Compound	Symmetry	System	Functional	Remark	Result
3C-silicon carbide	F-43m	substitutional Be impurity at the Si site (Be_Si), charge state -1, 1 unpaired electron, free-carrier scattering neglected, defect concentration 1 × 10²⁰ cm⁻³	HSE06 (partly with r2SCAN force constants) + T-matrix and Boltzmann transport	the same calculation in r2SCAN missed its lab check on dopants that give free carriers; the defect's scattering is probably a little low; leaves out scattering by the defect's spin or reorientation; from a small supercell, whose images affect the defect strongly	mean phonon-defect scattering rate (2 THz) 0.23 ns⁻¹; mean phonon-defect scattering rate (3 THz) 1.2 ns⁻¹; mean phonon-defect scattering rate (4 THz) 4.0 ns⁻¹; mean phonon-defect scattering rate (6 THz) 23 ns⁻¹; mean phonon-defect scattering rate (8 THz) 65 ns⁻¹; mean phonon-defect scattering rate (12 THz) 100 ns⁻¹
alpha-gallia	R-3c	Fe interstitial (Fe_i), defect density 1e20 cm-3, +2 charge state, 4 unpaired spins, electron-phonon scattering not included	PBEsol (partly with r2SCAN force constants) + T-matrix and Boltzmann transport	the same calculation in r2SCAN missed its lab check on dopants that give free carriers; the defect's scattering is probably a little low; leaves out scattering by the defect's spin or reorientation	mean phonon-defect scattering rate (1.5 THz) 9.4 ns⁻¹; mean phonon-defect scattering rate (2 THz) 58 ns⁻¹; mean phonon-defect scattering rate (3 THz) 200 ns⁻¹; mean phonon-defect scattering rate (4 THz) 120 ns⁻¹; mean phonon-defect scattering rate (6 THz) 140 ns⁻¹; mean phonon-defect scattering rate (8 THz) 180 ns⁻¹
MgO	Fm-3m	As on Mg's site, charge +3, no free-carrier scattering, 1e20 defects/cm³	PBEsol (partly with r2SCAN force constants) + T-matrix and Boltzmann transport	the same calculation in r2SCAN missed its lab check on dopants that give free carriers; the defect's scattering is probably a little low	mean phonon-defect scattering rate (2 THz) 1.2 ns⁻¹; mean phonon-defect scattering rate (3 THz) 6.8 ns⁻¹; mean phonon-defect scattering rate (4 THz) 38 ns⁻¹; mean phonon-defect scattering rate (6 THz) 190 ns⁻¹; mean phonon-defect scattering rate (8 THz) 140 ns⁻¹; mean phonon-defect scattering rate (12 THz) 210 ns⁻¹
wurtzite ZnO	P63mc	In on Zn's site, charge +1, no free-carrier scattering, 1e20 defects/cm³	PBEsol (partly with r2SCAN force constants) + T-matrix and Boltzmann transport	the same calculation in r2SCAN missed its lab check on dopants that give free carriers; the defect's scattering is probably a little low	mean phonon-defect scattering rate (1.5 THz) 2.6 ns⁻¹; mean phonon-defect scattering rate (2 THz) 22 ns⁻¹; mean phonon-defect scattering rate (3 THz) 30 ns⁻¹; mean phonon-defect scattering rate (4 THz) 16 ns⁻¹
wurtzite GaN	P63mc	Ru on Ga's site, charge +1, no free-carrier scattering, 1e20 defects/cm³	r2SCAN + T-matrix and Boltzmann transport	this method missed its lab check on dopants that give free carriers; the defect's scattering is probably a little low	mean phonon-defect scattering rate (1 THz) 0.033 ns⁻¹; mean phonon-defect scattering rate (1.5 THz) 0.21 ns⁻¹; mean phonon-defect scattering rate (2 THz) 0.97 ns⁻¹; mean phonon-defect scattering rate (3 THz) 36 ns⁻¹; mean phonon-defect scattering rate (4 THz) 75 ns⁻¹; mean phonon-defect scattering rate (6 THz) 37 ns⁻¹
BN	F-43m	Si on B's site, charge +1, no free-carrier scattering, 1e20 defects/cm³	r2SCAN + T-matrix and Boltzmann transport	this method missed its lab check on dopants that give free carriers; the defect's scattering is probably a little low	mean phonon-defect scattering rate (3 THz) 0.060 ns⁻¹; mean phonon-defect scattering rate (4 THz) 0.20 ns⁻¹; mean phonon-defect scattering rate (6 THz) 1.3 ns⁻¹; mean phonon-defect scattering rate (8 THz) 6.3 ns⁻¹; mean phonon-defect scattering rate (12 THz) 130 ns⁻¹; mean phonon-defect scattering rate (16 THz) 94 ns⁻¹
wurtzite aluminum nitride	P63mc	substitutional As impurity at the N site (As_N), charge state +1, 1 unpaired electron, free-carrier scattering neglected, defect concentration 1 × 10²⁰ cm⁻³	r2SCAN + T-matrix and Boltzmann transport	this method missed its lab check on dopants that give free carriers; the defect's scattering is probably a little low; leaves out scattering by the defect's spin or reorientation	mean phonon-defect scattering rate (2 THz) 6.4 ns⁻¹; mean phonon-defect scattering rate (3 THz) 97 ns⁻¹; mean phonon-defect scattering rate (4 THz) 490 ns⁻¹; mean phonon-defect scattering rate (6 THz) 220 ns⁻¹; mean phonon-defect scattering rate (8 THz) 170 ns⁻¹; mean phonon-defect scattering rate (12 THz) 160 ns⁻¹
cubic boron arsenide	-	substitutional N impurity at the As site (N_As), neutral defects at 1e20 cm⁻³	r2SCAN + T-matrix and Boltzmann transport	this method missed its lab check	mean phonon-defect scattering rate (1.5 THz) 0.15 ns⁻¹; mean phonon-defect scattering rate (2 THz) 0.45 ns⁻¹; mean phonon-defect scattering rate (3 THz) 2.0 ns⁻¹; mean phonon-defect scattering rate (4 THz) 8.1 ns⁻¹; mean phonon-defect scattering rate (6 THz) 49 ns⁻¹; mean phonon-defect scattering rate (8 THz) 72 ns⁻¹
corundum (aluminium oxide)	-	substitutional Co impurity at the Al site (Co_Al), neutral defects at 1e20 cm⁻³	r2SCAN + T-matrix and Boltzmann transport	this method missed its lab check	mean phonon-defect scattering rate (2 THz) 0.16 ns⁻¹; mean phonon-defect scattering rate (3 THz) 0.88 ns⁻¹; mean phonon-defect scattering rate (4 THz) 3.1 ns⁻¹; mean phonon-defect scattering rate (6 THz) 21 ns⁻¹; mean phonon-defect scattering rate (8 THz) 36 ns⁻¹; mean phonon-defect scattering rate (12 THz) 50 ns⁻¹
diamond (carbon)	-	substitutional vanadium impurity, defect density 1e20 cm-3, -1 charge state, 2 unpaired spins, electron-phonon scattering not included	HSE06 (partly with r2SCAN force constants) + T-matrix and Boltzmann transport	the same calculation in r2SCAN missed its lab check on dopants that give free carriers; leaves out scattering by the defect's spin or reorientation; from a small supercell, whose images affect the defect strongly	mean phonon-defect scattering rate (4 THz) 1.9 ns⁻¹; mean phonon-defect scattering rate (6 THz) 99 ns⁻¹; mean phonon-defect scattering rate (8 THz) 170 ns⁻¹; mean phonon-defect scattering rate (12 THz) 73 ns⁻¹; mean phonon-defect scattering rate (16 THz) 170 ns⁻¹; mean phonon-defect scattering rate (24 THz) 120 ns⁻¹
zinc-blende BP	F-43m	As on B's site, charge +1, 1 unpaired electron, no free-carrier scattering, 1e20 defects/cm³	r2SCAN + T-matrix and Boltzmann transport	this method missed its lab check on dopants that give free carriers; leaves out scattering by the defect's spin or reorientation	mean phonon-defect scattering rate (1.5 THz) 0.30 ns⁻¹; mean phonon-defect scattering rate (2 THz) 1.2 ns⁻¹; mean phonon-defect scattering rate (3 THz) 16 ns⁻¹; mean phonon-defect scattering rate (4 THz) 570 ns⁻¹; mean phonon-defect scattering rate (6 THz) 79 ns⁻¹; mean phonon-defect scattering rate (8 THz) 110 ns⁻¹
zinc-blende InP	F-43m	interstitial Ni, neutral, 1e20 defects/cm³	HSE06 (partly with r2SCAN force constants) + T-matrix and Boltzmann transport	the same calculation in r2SCAN missed its lab check; rough, as an atom is too loosely held to be harmonic	mean phonon-defect scattering rate (0.5 THz) 0.045 ns⁻¹; mean phonon-defect scattering rate (1 THz) 6.1 ns⁻¹; mean phonon-defect scattering rate (1.5 THz) 67 ns⁻¹; mean phonon-defect scattering rate (2 THz) 61 ns⁻¹; mean phonon-defect scattering rate (3 THz) 72 ns⁻¹
bixbyite indium sesquioxide	-	substitutional W impurity at the In site (W_In), C2 site of the In sublattice, net charge +3, 1x10^20 defects per cm^3, ignoring scattering by free electrons and holes	PBEsol (partly with r2SCAN force constants) + T-matrix and Boltzmann transport	the same calculation in r2SCAN missed its lab check on dopants that give free carriers; the defect's scattering is probably a little low	mean phonon-defect scattering rate (0.5 THz) 0.094 ns⁻¹; mean phonon-defect scattering rate (1 THz) 1.4 ns⁻¹; mean phonon-defect scattering rate (1.5 THz) 7.8 ns⁻¹; mean phonon-defect scattering rate (2 THz) 37 ns⁻¹; mean phonon-defect scattering rate (3 THz) 130 ns⁻¹; mean phonon-defect scattering rate (4 THz) 120 ns⁻¹
diamond cubic Si	Fd-3m	Er on Si's site, charge -1, Er relaxed off the site, no free-carrier scattering, 1e20 defects/cm³	r2SCAN + T-matrix and Boltzmann transport	this method missed its lab check on dopants that give free carriers; rough, as an atom is too loosely held to be harmonic	mean phonon-defect scattering rate (1 THz) 980 ns⁻¹; mean phonon-defect scattering rate (1.5 THz) 14 ns⁻¹; mean phonon-defect scattering rate (2 THz) 270 ns⁻¹; mean phonon-defect scattering rate (3 THz) 100 ns⁻¹; mean phonon-defect scattering rate (4 THz) 200 ns⁻¹; mean phonon-defect scattering rate (6 THz) 170 ns⁻¹
cubic gallium(III) arsenide	-	substitutional Sr impurity at the Ga site (Sr_Ga), defect charge -1, Sr in a relaxed off-site position, scattering by free carriers excluded, 1e20 defects per cm³	r2SCAN + T-matrix and Boltzmann transport	this method missed its lab check on dopants that give free carriers; the defect's scattering is probably a little low; rough, as an atom is too loosely held to be harmonic	mean phonon-defect scattering rate (0.5 THz) 0.40 ns⁻¹; mean phonon-defect scattering rate (1 THz) 250 ns⁻¹; mean phonon-defect scattering rate (1.5 THz) 84 ns⁻¹; mean phonon-defect scattering rate (2 THz) 94 ns⁻¹; mean phonon-defect scattering rate (3 THz) 64 ns⁻¹; mean phonon-defect scattering rate (4 THz) 29 ns⁻¹
indium gallium zinc oxide	R3m	substitutional Zr impurity at the Zn site (Zr_Zn), ordered cell, defect charge +2, defect density 1e20 cm⁻³, scattering by free carriers not included	r2SCAN + T-matrix and Boltzmann transport	this method missed its lab check on dopants that give free carriers; the defect's scattering is probably a little low; the real, disordered material conducts heat much less well	mean phonon-defect scattering rate (0.5 THz) 0.016 ns⁻¹; mean phonon-defect scattering rate (1 THz) 0.22 ns⁻¹; mean phonon-defect scattering rate (1.5 THz) 1.4 ns⁻¹; mean phonon-defect scattering rate (2 THz) 7.3 ns⁻¹; mean phonon-defect scattering rate (3 THz) 46 ns⁻¹; mean phonon-defect scattering rate (4 THz) 29 ns⁻¹